CCSD(T)//ωB97X-D3(BJ) run on gas-phase dissociative ionization e⁻ + AlMe2(NCO) → AlMe2 + NCO⁺ + 2 e⁻ (remark: not checked against measurements) finished: 0 K thermochemical threshold energy = 17.18 eV
rev-vdW-DF2 run on SiMe3(OMe) adsorbed on bare Cu(111), adsorbed as the whole molecule, 1.14 per square nanometre (remark: the same calculation in r2SCAN+rVV10 missed its lab check) finished: binding energy to the surface (negative if bound) = -0.50 eV